HfZrO4 (Pc), La_Zr–N_O pair, polar orthorhombic phase, Hf and Zr in alternate (001) planes, charge 0, on the O site with 2 Zr at 2.04 to 2.16 Å and 1 Hf at 2.13 Å, atom: N with 1 O at 1.54 Å, 2 Zr at 2.12 to 2.82 Å, 1 Hf at 2.14 Å and 1 La at 2.44 Å, part of the defect | HSE06 ΔSCF on r2SCAN geometries (remark: such values missed their lab check) | core-level N 1s binding-energy shift (relative to N on O's site at charge -1) 2.81 eV